Computed values

r2SCAN meta-GGA gives Sn$_4$RhSr (No. 63) an interband part of Im ε(ω) at a photon energy of 0.5 eV of 98, an interband part of Im ε(ω) at a photon energy of 0.75 eV of 65, an interband part of Im ε(ω) at a photon energy of 1 eV of 41, an interband part of Im ε(ω) at a photon energy of 1.25 eV of 32, an interband part of Im ε(ω) at a photon energy of 1.5 eV of 29 and an interband part of Im ε(ω) at a photon energy of 2 eV of 20.